Computed values

Calculations on O at the (20-21)[1-210] symmetric tilt grain boundary in hcp Ru (interstitial, 1.39 solute atoms per nm²) with r2SCAN yield a smallest distance between an oxygen atom and any ruthenium atom of 2.07 Å, a Bader partial charge on the O solute of -1.04 e and an expansion normal to the boundary relative to the clean boundary of 0.08 Å.